Q: What does r2SCAN+rVV10 give for single-layer α-In2Se3 (tetrahedral In down) in contact with Ir(110) (remark: the sheet didn't stay whole)?
A: The change in vacuum level upon adsorption of the 2D material is 0.223 eV.

Task: estimate the r2SCAN+rVV10 result for Ag2CdGeTe2Se2 in Fmm2, orthorhombic.
Answer: rms atomic displacement of silver per Cartesian direction at 298 K 0.220 Å, rms atomic displacement of cadmium per Cartesian direction at 298 K 0.169 Å, rms atomic displacement of germanium per Cartesian direction at 298 K 0.119 Å, rms atomic displacement of tellurium per Cartesian direction at 298 K 0.159 Å and rms atomic displacement of selenium per Cartesian direction at 298 K 0.147 Å

Task: estimate the r2SCAN meta-GGA result for LaRhPt in P-6m2, hexagonal.
Answer: electric field gradient Vzz at Pt 10.1 ×10²¹ V/m² and EFG asymmetry parameter η at the Pt site 0.00

Task: estimate the r2SCAN with spin–orbit coupling result for hafnium(IV) sulfide in P63/mmc, hexagonal (remark: The undoped crystal's own electrons and holes change the coefficient by 10 μV/K or more up to 10¹⁸ per cm³ at 900 K, and the second set's often at heavier doping and lower temperature too. Those values hang on the gap, and on giving electrons and holes the same relaxation time. r2SCAN usually makes a gap too narrow. HSE06 gives these bands a gap of 1.82 eV).
Answer: intrinsic carrier concentration at 600 K 4.5e+14 per cm³

Q: What does r2SCAN with spin–orbit coupling give for TiMnRh6 in P4/mmm, tetragonal?
A: The manganese orbital moment m_orb for S ∥ c is 0.019 μB and the orbital contribution to the Mn magnetic moment with spins oriented along the a axis is 0.018 μB.

Task: estimate the r2SCAN meta-GGA result for CaMgAu4 in P6/mmm, hexagonal.
Answer: electric field gradient Vzz at Au 20.6 ×10²¹ V/m² and EFG asymmetry parameter η at the Au site 0.00

Task: estimate the r2SCAN meta-GGA result for Zn4B6O12S in I-43m, cubic (at 300 K).
Answer: percentage contribution of four-phonon processes to the scattering of heat-carrying phonons 4 and percentage contribution of tunneling to thermal conductivity 2

Q: What does r2SCAN+U give for Ca3CoScO6 in R-3c, rhombohedral?
A: The polaron-renormalized hole effective mass is 7.1 m_0.

Task: estimate the r2SCAN with spin–orbit coupling result for Zr2CoRu in P4/mmm, tetragonal.
Answer: magnetic anisotropy constant K 0.023 MJ/m³ and magnetic anisotropy energy (MAE) 0.0098 meV per magnetic atom

Task: estimate the r2SCAN meta-GGA result for MnNiIr2 in I-4m2, tetragonal.
Answer: absolute value of the nuclear quadrupole coupling constant of nickel 0.344 MHz and highest Ni NQR frequency 0.172 MHz

Q: What does r2SCAN with spin–orbit coupling give for Na2ScCrS4 in P2/m?
A: The magnetic anisotropy constant K is 0.0045 MJ/m³ and the magnetic anisotropy energy (MAE) is 0.0043 meV per magnetic atom.

Task: estimate the r2SCAN meta-GGA result for Rb4IrF10 in I4/m.
Answer: absolute value of the nuclear quadrupole coupling constant of iridium 540 MHz and highest Ir NQR frequency 270 MHz

Task: estimate the r2SCAN with HSE06 band edges result for substitutional Cl on the O site (Cl_O) in magnesium metaniobate in Pbcn, orthorhombic (site 8d at 0.08 0.12 0.59, in the growth that favours it most) (remark: further charges may be stable).
Answer: midgap formation energy 0.57 eV

Q: What does r2SCAN+rVV10 give for Sr2SiSe4 in Ama2?
A: The rms displacement of Se along the a axis at 298 K is 0.116 Å, the root mean square displacement (RMSD) of Se along the crystallographic b axis at 298 K is 0.118 Å and the rms vibrational amplitude of selenium in the c direction at 298 K is 0.114 Å.

Task: estimate the r2SCAN with spin–orbit coupling result for Fe3Rh4Ge in P4/mmm, tetragonal.
Answer: rhodium orbital moment m_orb for S ∥ c 0.014 μB and orbital contribution to the Rh magnetic moment with spins oriented along the a axis 0.010 μB

Q: What does r2SCAN+rVV10 give for RbKHg2Cl6 in C2/c, monoclinic?
A: The electric field gradient Vzz at Hg is -46.6 ×10²¹ V/m², the EFG asymmetry parameter η at the Hg site is 0.14, the absolute value of the nuclear quadrupole coupling constant of mercury is 436 MHz and the highest Hg NQR frequency is 219 MHz.

Task: estimate the r2SCAN meta-GGA result for Y10Ga3Sb3 in P-62m, hexagonal.
Answer: electron count per formula unit in the interstitial region 0.32

Task: estimate the r2SCAN with spin–orbit coupling result for Mn2CoNi2PtAl2 in P-4m2, tetragonal.
Answer: manganese orbital moment m_orb for S ∥ c 0.019 μB, platinum orbital moment m_orb for S ∥ c 0.049 μB, aluminum orbital moment m_orb for S ∥ c -0.003 μB and orbital contribution to the Mn magnetic moment with spins oriented along the a axis 0.018 μB

Task: estimate the r2SCAN meta-GGA result for LaPdAuSi2 in I-4m2, tetragonal.
Answer: absolute value of the nuclear quadrupole coupling constant of palladium 7.61 MHz, highest Pd NQR frequency 2.28 MHz, electric field gradient Vzz at Au -4.07 ×10²¹ V/m², EFG asymmetry parameter η at the Au site 0.00, absolute value of the nuclear quadrupole coupling constant of gold 53.8 MHz and highest Au NQR frequency 26.9 MHz

Q: What does r2SCAN meta-GGA give for K2AuH3 in C2/c, monoclinic?
A: The electric field gradient Vzz at Au is 78.3 ×10²¹ V/m² and the EFG asymmetry parameter η at the Au site is 0.56.

Task: estimate the r2SCAN meta-GGA result for Ir-193 Moessbauer spectrometry of Zr6IrN4 in Cmcm, orthorhombic.
Answer: Mössbauer quadrupole splitting of iridium 5.67 mm/s, electric field gradient Vzz at Ir 35.2 ×10²¹ V/m² and EFG asymmetry parameter η at the Ir site 0.51

Q: What does GW (G₀W₀@r2SCAN) give for Ca3Mg2Cu2Sb4 in P-3m1, trigonal?
A: The calculated minimum direct band gap is 1.62 eV, the bandgap calculated with spin–orbit coupling (SOC) is 0.69 eV and the calculated minimum vertical band gap in the presence of SOC is 1.48 eV.

Q: What does r2SCAN+rVV10 give for NaAg2IrCl8 in P2/m, monoclinic?
A: The electric field gradient Vzz at Ir is 7.47 ×10²¹ V/m², the EFG asymmetry parameter η at the Ir site is 0.10, the absolute value of the nuclear quadrupole coupling constant of iridium is 147 MHz and the highest Ir NQR frequency is 73.8 MHz.

Task: estimate the r2SCAN+rVV10 result for MgMn3Se4 in Pmn21, orthorhombic.
Answer: rms displacement of Mg along the a axis at 298 K 0.134 Å, root mean square displacement (RMSD) of Mg along the crystallographic b axis at 298 K 0.135 Å, rms vibrational amplitude of magnesium in the c direction at 298 K 0.138 Å, rms displacement of Mn along the a axis at 298 K 0.133 Å, root mean square displacement (RMSD) of Mn along the crystallographic b axis at 298 K 0.134 Å and rms vibrational amplitude of manganese in the c direction at 298 K 0.136 Å

Q: What does r2SCAN+rVV10 give for Au-197 Moessbauer spectrometry of Y6Au2TeSe3 in C2/m, monoclinic?
A: The Mössbauer quadrupole splitting of gold is -2.95 mm/s, the electric field gradient Vzz at Au is -26.4 ×10²¹ V/m² and the EFG asymmetry parameter η at the Au site is 0.56.